Computed values

Q: What does HSE06 ΔSCF on r2SCAN+rVV10 geometries give for an O atom (in C2H8HfInO3; bonded to Hf and In; accepting an H bond from O) of the adsorbed product of the step Hf-O-H* + InMe3 → Hf-O-InMe2* + CH4 (earlier: HfCl4 binds at O-H and loses Cl as HCl, then H2O replaces the grafted group's Cl with OH, releasing HCl (three times)) on (101) surface of α-cristobalite SiO2 with a single-silanol density of 4.9 nm⁻² (coverage 0.61 per nm²) (remark: its lab check passed, but had no case like this; the product may have lower forms)?
A: The O 1s core-level binding energy (CLBE, from the surface's pre-adsorption vacuum level, aligned to one measured peak) is 535.48 eV and the O 1s chemical shift referenced to the substrate's own O 1s line is -2.47 eV.

Q: What does r2SCAN ΔSCF on r2SCAN+rVV10 geometries give for a surface O atom (bonded to 3 Al; accepting an H bond from O; 2.9 Å below the adsorbate-free surface's top heavy atom) beside intact adsorbed AlMe3 on a-Al2O3 with OH coverage of 7.2 nm⁻² (coverage 0.90 per nm²) (remark: its lab check passed, but had no case like this; one small patch, and a learned potential made the glass; the surface is metastable, as it has a lower form; at best metastable, as a reacted form is lower; a bond of the surface opens)?
A: The O 1s core-level binding energy (CLBE, from the surface's pre-adsorption vacuum level, aligned to one measured peak) is 535.98 eV, the O 1s chemical shift referenced to the substrate's own O 1s line is -0.05 eV, the initial-state contribution to the substrate-referenced oxygen 1s binding-energy shift is -0.13 eV and the core-hole screening contribution to the O 1s BE shift relative to the substrate signal is 0.08 eV.

Q: What does r2SCAN ΔSCF on r2SCAN+rVV10 geometries give for a surface O atom (bonded to 3 Hf, and to Zr of the adsorbate; 1.3 Å below the adsorbate-free surface's top heavy atom) beside the adsorbed product of the step O-H* + Zr(NMe2)4 → O-Zr(NMe2)3* + HNMe2 on hydroxylated monoclinic HfO2(-111), with 2.3 terminal OH and 2.3 bridging OH per nm² (coverage 0.76 per nm²) (remark: its lab check passed, but had no case like this; the product may have lower forms)?
A: The O 1s core-level binding energy (CLBE, from the surface's pre-adsorption vacuum level, aligned to one measured peak) is 535.08 eV, the O 1s chemical shift referenced to the substrate's own O 1s line is -0.12 eV, the initial-state contribution to the substrate-referenced oxygen 1s binding-energy shift is -0.09 eV and the core-hole screening contribution to the O 1s BE shift relative to the substrate signal is -0.03 eV.

Task: estimate the HSE06 ΔSCF on r2SCAN+rVV10 geometries result for a surface O atom (bonded to Zn and Ga, and to C of the adsorbate; 0.5 Å below the adsorbate-free surface's top heavy atom) beside intact adsorbed CO2 on a-InGaZnO4 with OH coverage of 6.9 nm⁻² (coverage 0.86 per nm²) (remark: its lab check passed, but had no case like this; one small patch, and a learned potential made the glass; the surface is metastable, as it has a lower form; at best metastable, as a reacted form is lower; a bond of the surface opens).
Answer: O 1s core-level binding energy (CLBE, from the surface's pre-adsorption vacuum level, aligned to one measured peak) 536.82 eV and O 1s chemical shift referenced to the substrate's own O 1s line 2.28 eV